| formula | symmetry | case | method | remark | result |
|---|---|---|---|---|---|
| CdCs<sub>3</sub>F<sub>9</sub>Pb<sub>2</sub> | P-3m1, No. 164 | - | PBEsol | - | E<sub>f</sub> -2.49 eV/atom |
| FePdNi | Imm2 | (010) surface, 7.0 Å film | PBEsol | - | net magnetization 1.34 μB per atom |
| PtS<sub>2</sub>Se<sub>2</sub>Sn | Pm, No. 6 | - | PBE+D3(BJ) | without LO-TO splitting | highest phonon wavenumber at q = 0 (without LO–TO splitting) 308 cm^-1 |
| BiSbS3 | C2/m | sheet, 2 layers | PBE+D3(BJ) | - | cleaving energy 0.35 J m⁻² |
| BiSbSeTe2 | R3m | sheet, 1 layer | optB88-vdW | doubtful: it includes the strain energy of another functional's geometry | E<sub>f</sub> -0.14 eV/atom |
| Co<sub>2</sub>NiSi<sub>6</sub>(1 0 0) | Immm, No. 71 | 7.6 Å thick layer | PBE | - | workfunction 4.98 eV |
| C<sub>5</sub>WZr<sub>4</sub> | R-3m, No. 166 | neutral H<sub>i</sub> center, 30-atom supercell, referenced to the pure elements | PBEsol | - | formation energy E<sub>f</sub> 0.54 eV |
| Fe<sub>2</sub>Ni(1 1 0) | Cmme, No. 67 | 5.8 Å thick layer | PBEsol | doubtful: the cell's symmetry or starting geometry may have kept it from a lower structure | surface energy 2.82 J m⁻² |